kawazulite (Bi2Te2Se), uniaxial [11-20] strain of +3%
functional: PET-MAD-S 1.6+D3(BJ) (machine-learned potential)
energy relative to the unstrained cell: 3.820 meV/atom
uniaxial stress, positive in tension: 1.214 GPa

orthorhombic K2SiAsP (Ima2, No. 46), uniaxial [001] strain of -0.8%
functional: PBEsol
energy relative to the unstrained cell: 0.190 meV/atom
uniaxial stress, positive in tension: -0.256 GPa

monoclinic ordered GaSb0.25As0.75 (Cm, No. 8), uniaxial [001] strain of +1.5%
functional: LDA
energy relative to the unstrained cell: 1.778 meV/atom
uniaxial stress, positive in tension: 1.588 GPa

triclinic ordered Ta1.5Nb0.5O5 (P1, No. 1), uniaxial [100] strain of +1.5%
functional: PET-OMat-S+D3(BJ) (machine-learned potential)
energy relative to the unstrained cell: 1.401 meV/atom
uniaxial stress, positive in tension: 2.409 GPa

monoclinic ordered Sn0.75Ge0.25Te (P2/c, No. 13), uniaxial [001] strain of -3%
functional: PBEsol
energy relative to the unstrained cell: 4.231 meV/atom
uniaxial stress, positive in tension: -1.572 GPa

orthorhombic dilithium metasilicate (Cmc21, No. 36), uniaxial [010] strain of +2.4%
functional: LDA
energy relative to the unstrained cell: 1.900 meV/atom
uniaxial stress, positive in tension: 2.680 GPa

cubic gallium(III) antimonide (Pa-3, No. 205), under biaxial strain of +0.8% in the (111) plane
functional: PET-OMAD-S (machine-learned potential)
energy relative to the unstrained cell: 0.931 meV/atom
mean in-plane stress, positive in tension: 0.702 GPa

triclinic C14H18Br2At2N2 (P-1, No. 2), uniaxial [100] strain of -1.5%
functional: PET-MAD-S 1.6 (machine-learned potential)
energy relative to the unstrained cell: 0.055 meV/atom
uniaxial stress, positive in tension: -0.085 GPa

orthorhombic ordered LaPtSi0.5Ge1.5 (Amm2, No. 38), uniaxial [001] strain of +1.5%
functional: r2SCAN
remark: doubtful
energy relative to the unstrained cell: 1.741 meV/atom

Fe3B (Pnma), +2% biaxial strain in the (010) plane, other dimensions held
functional: PET-OMat-S (machine-learned potential)
energy relative to the unstrained cell: 9.068 meV/atom
mean in-plane stress, positive in tension: 7.116 GPa

rhombohedral chromium(VI) fluoride (R-3, No. 148), under biaxial strain of -0.75% in the (11-20) plane
functional: r2SCAN+rVV10
energy relative to the unstrained cell: 0.619 meV/atom
mean in-plane stress, positive in tension: -0.359 GPa

cubic caesium lead chloride (Pm-3m, No. 221), under biaxial strain of -1% in the (001) plane
functional: PBEsol
energy relative to the unstrained cell: 1.689 meV/atom
mean in-plane stress, positive in tension: -0.692 GPa

monoclinic Bi2ScSeS3Cl (Cm, No. 8), under biaxial strain of +0.75% in the (001) plane
functional: PBEsol
remark: doubtful: it relaxed to a cell whose proportions differ from the given one's by over 8%
energy relative to the unstrained cell: 0.735 meV/atom
mean in-plane stress, positive in tension: 0.853 GPa

lakargiite (calcium zirconium trioxide), uniaxial [010] strain of -1.6%
functional: rigid-ion Morse (force field)
energy relative to the unstrained cell: 3.404 meV/atom
uniaxial stress, positive in tension: -5.343 GPa

monoclinic C6H14N4O6 (P21/c, No. 14), under biaxial strain of +3% in the (100) plane
functional: rVV10
energy relative to the unstrained cell: 1.113 meV/atom
mean in-plane stress, positive in tension: 0.683 GPa

orthorhombic yttrium orthotantalate (Cmc21, No. 36), uniaxial [001] strain of +1.5%
functional: r2SCAN
energy relative to the unstrained cell: 1.835 meV/atom
uniaxial stress, positive in tension: 3.107 GPa

tetragonal Al3Ru2 (I4/mmm, No. 139), under biaxial strain of -1.5% in the (001) plane
functional: PET-OMAD-S (machine-learned potential)
energy relative to the unstrained cell: 5.969 meV/atom
mean in-plane stress, positive in tension: -4.795 GPa

AgBi2S3Cl (P21/m), +2% biaxial strain in the (001) plane, other dimensions held
functional: PBEsol
energy relative to the unstrained cell: 5.570 meV/atom
mean in-plane stress, positive in tension: 2.145 GPa

orthorhombic MnAg2BaS4 (I222, No. 23), [001], [100] shear strain component = +1.5%
functional: SevenNet-0 (machine-learned potential)
remark: doubtful: it relaxed to a cell whose proportions differ from the given one's by over 8%
energy relative to the unstrained cell: 0.158 meV/atom
shear stress: 0.146 GPa

CuBi (Pmma), +2% biaxial strain in the (001) plane, other dimensions held
functional: rev-vdW-DF2
energy relative to the unstrained cell: 7.803 meV/atom
mean in-plane stress, positive in tension: 2.923 GPa

Ruddlesden-Popper Sr2TiO4 (I4/mmm), +1.5% shear strain between [110] and [001]
functional: PBEsol
energy relative to the unstrained cell: 0.662 meV/atom
shear stress: 1.057 GPa

tetragonal Pt6IrFe (I4/mmm, No. 139), under biaxial strain of +1% in the (001) plane
functional: PET-OMat-S (machine-learned potential)
energy relative to the unstrained cell: 2.288 meV/atom
mean in-plane stress, positive in tension: 2.397 GPa

cubic Cu4CoNb (F-43m, No. 216), under biaxial strain of +3% in the (001) plane
functional: PBEsol
energy relative to the unstrained cell: 20.99 meV/atom
mean in-plane stress, positive in tension: 8.775 GPa

B2 PdMn (Pm-3m, No. 221), under biaxial strain of -1.2% in the (001) plane
functional: HSE06
remark: not the ground state; doubtful
energy relative to the unstrained cell: -7.847 meV/atom

WTe2 (P-6m2), -1.5% biaxial strain in the (0001) plane
functional: rev-vdW-DF2
energy relative to the unstrained cell: 5.607 meV/atom
mean in-plane stress, positive in tension: -2.318 GPa

Cu5Ge (R32), -0.75% uniaxial strain along [11-20]
functional: PET-OMat-S (machine-learned potential)
energy relative to the unstrained cell: 0.234 meV/atom
uniaxial stress, positive in tension: -0.759 GPa

rhombohedral ordered Cd0.875Zn0.125Se0.125Te0.875 (R3m, No. 160), under biaxial strain of +1% in the (0001) plane
functional: MACE-MPA-0 (machine-learned potential)
energy relative to the unstrained cell: 1.414 meV/atom
mean in-plane stress, positive in tension: 0.639 GPa

rocksalt baria (Fm-3m, No. 225), [001], [110] shear strain component = +1.5%
functional: r2SCAN
energy relative to the unstrained cell: 0.523 meV/atom
shear stress: 0.518 GPa

trigonal Nb2Ta6Sc (P-3m1, No. 164), uniaxial [11-20] strain of +1%
functional: PET-OMat-S (machine-learned potential)
energy relative to the unstrained cell: 0.593 meV/atom
uniaxial stress, positive in tension: 1.022 GPa

Cu4PbSiS4Se2 (Cm), -3.6% biaxial strain in the (001) plane
functional: SevenNet-0 (machine-learned potential)
energy relative to the unstrained cell: 13.15 meV/atom
mean in-plane stress, positive in tension: -2.878 GPa

orthorhombic Mo3W2Nb3 (Immm, No. 71), under biaxial strain of +2% in the (001) plane
functional: PET-OMat-S (machine-learned potential)
energy relative to the unstrained cell: 12.82 meV/atom
mean in-plane stress, positive in tension: 5.967 GPa

zincblende beryllium selenide, under biaxial strain of -3% in the (111) plane
functional: PET-OMat-S+D3(BJ) (machine-learned potential)
energy relative to the unstrained cell: 19.52 meV/atom
mean in-plane stress, positive in tension: -6.562 GPa